Task: estimate the PBEsol ΔSCF on r²SCAN+rVV10 geometries result for an N atom (in a molecule with no bond to the surface; bonded to 3 C; accepting an H bond from O) of intact adsorbed NEt3 on non-crystalline SiO2 carrying 4.1 OH per nm² of surface (coverage 0.69 per nm²) (remark: not checked against measurements; one small patch, and a learned potential made the glass; the surface is metastable, as it has a lower form; at best metastable, as a reacted form is lower).
Answer: core-level N 1s binding-energy shift (relative to N bonded to 3 C in gaseous NEt3) 0.62 eV

Task: estimate the r²SCAN ΔSCF on r²SCAN+rVV10 geometries result for an N atom (bonded to 3 H, and to Mo of the surface) of intact adsorbed NH3 on pristine Mo(110) (coverage 0.89 per nm²) (remark: not checked against measurements).
Answer: nitrogen 1s core-electron binding energy shift (ΔCEBE) from N bonded to 3 H in gaseous NH3, after addition of the work function of the surface without adsorbate -0.76 eV, initial-state N 1s binding energy shift (vs. N bound to 3 H in gaseous NH3, work function of the adsorbate-free surface added) 2.75 eV and N 1s binding-energy shift due to final-state effects, relative to nitrogen bonded to 3 hydrogen atoms in gaseous NH3, after adding the work function of the surface without adsorbates -3.51 eV

Q: What does PBEsol ΔSCF on r²SCAN+rVV10 geometries give for an N atom (bonded to 2 C and Hf; accepting an H bond from O) of intact adsorbed HfCp(NMe2)3 on non-crystalline HfO2 carrying 6.7 OH per nm² of surface (coverage 0.84 per nm²) (remark: not checked against measurements; one small patch, and a learned potential made the glass; at best metastable, as a reacted form is lower; a bond of the surface opens)?
A: The N 1s BE shift with respect to N attached to 2 C and one Hf in the free CpHf(NMe2)3 molecule is -0.16 eV.

Task: estimate the r²SCAN ΔSCF result for a N self-interstitial (N(i)) in beta-Si3N4 (charge -3, atom: N with 3 Si at 1.74 Å, part of the defect) (remark: such values missed their lab check).
Answer: N 1s core-level shift with respect to the site-averaged pristine bulk value -2.64 eV, N 1s initial-state CLS vs. site-averaged N in the defect-free host -2.59 eV and core-hole screening component of the N 1s XPS chemical shift with respect to the mean over nitrogen sites in the defect-free crystal -0.05 eV